Task: estimate the r2SCAN result for ZrMoIr₆ (P4/mmm).
Answer: resistivity from phonons at 300 K (in the basal plane) 9.738 μΩ cm, resistivity from phonons at 300 K (along c) 9.679 μΩ cm, electron-phonon coupling constant λ 0.248 and electrons' mean free path at 300 K 16.14 nm

Q: What does rev-vdW-DF2 give for wurtzite BeSe (P6₃mc)?
A: The volume is 17.2 Å³ per atom.

Task: estimate the PBEsol result for Sc₂HfO₅ (C2/c) (on the lattice of Lu2HfO5) (remark: without LO-TO splitting).
Answer: top optical phonon 650 cm⁻¹

Q: What does mBEEF give for LuInF₄ (C2/c) (remark: doubtful: it includes the strain energy of another functional's geometry)?
A: The energy of formation is -3.45 eV per atom.

Q: What does WC give for hexagonal InGaO₃ (-2.25% uniaxial strain along [11-20])?
A: The theoretical band gap is 1.56 eV.
In the lab, unstrained InGaO3 (β-Ga2O3 type, C2/m) shows a band gap of 3.3 eV (approximate).

Q: What does PBEsol give for CsLiSnBr₆ (P312)?
A: The static permittivity is 6.7.

Task: estimate the EV93 result for Li₂Se (Fdd2).
Answer: theoretical band gap 3.34 eV

Q: What does HISS give for Cu3PTe4 (P-43m)?
A: The lowest optical phonon at the zone centre (negative if imaginary) is 57.60 cm⁻¹.

Q: What does MACE-MPA-0 (machine-learned potential) give for Cd₂PtO₄ (Pbam)?
A: The energy of formation is -0.99 eV per atom.

Task: estimate the PET-MAD-S 1.6 (machine-learned potential) result for CsIrTe2 (P63/mmc) (remark: without LO-TO splitting).
Answer: top optical phonon 168 cm⁻¹

Q: What does PBEsol give for ScZrRuRh (F-43m)?
A: The volume is 16.5 Å³ per atom.

Q: What does PBEsol give for Pb₆Bi₃IBr₂ (C2/m)?
A: The shear modulus (Hill average) is 17.11 GPa, the Young's modulus (Hill average) is 44.05 GPa, the Poisson's ratio (Hill average) is 0.287, the longitudinal speed of sound in a polycrystal is 2.562 km/s, the transverse speed of sound in a polycrystal is 1.401 km/s and the elastic Debye temperature is 143.2 K.